Computed values

Task: estimate the WC result for PtSi (space group P213, No. 198).
Answer: density of states within about 0.2 eV of the Fermi energy 0.239 states/eV per atom

Q: What does PBEsol give for SnGe (space group Fm-3m, No. 225)?
A: The density of states within about 0.2 eV of the Fermi energy is 0.513 states/eV per atom and the average electron speed at the Fermi level is 13.58 10⁵ m/s.